DFT results

Ga3F8 in C2/c was studied in PBE0, where its computed smallest direct band-gap energy E_g,dir equals 4.55 eV, its theoretical density equals 4.33 g/cm3 and its energy above the lowest-energy combination of other phases equals 24 meV/atom.
Within HSE06 hybrid DFT, GaV3O9 in P63/m is found to have a computed smallest direct band-gap energy E_g,dir of 4.36 eV.